S diffusion along the Σ7 (21-30)[0001] symmetric tilt grain boundary in hcp Ru
functional: DFT-r2SCAN
remark: this method missed its lab check
segregation energy from its most stable site in bulk Ru (negative if bound): -2.44 eV